We ran r²SCAN+rVV10 on CoSnSe<sub>3</sub> (space group P2<sub>1</sub>/m, #11) and found that its calculated E<sub>g</sub> (with SOC) is 0.00 eV.